{"formula": "bare Ru(0001) versus AlN(0001), with NH2 on three in four of the top Al atoms and NH3 on the rest", "case": "initial uptake of tricarbonyl(trimethylenemethane)ruthenium after the inhibitor acetylacetone (enol) (100 Pa; a layer with a one-molecule gap in each cell wherever it stays), precursor at 10 Pa", "xc": "transition-state theory on optB88-vdW//r²SCAN+rVV10 (no better than guessing on published processes)", "remark": "r2SCAN+rVV10 missed its lab check on sticking probabilities; first steps on ideal surfaces, not a film's selectivity; this approach missed its lab check on selectivity; uptake on AlN may be too low; uptake on Ru(0001) is rough", "log10 of the relative uptake rate on Ru(0001) versus AlN at 150 °C": 16.8, "log10 of the relative uptake rate on Ru(0001) versus AlN at 250 °C": 13.9, "log10 of the relative uptake rate on Ru(0001) versus AlN at 350 °C": 11.6}